First-principles data

formula  symmetry  method  average vacancy-set energy [eV]
V-Co compound VCo  Pm-3m, cubic  r2SCAN  2.49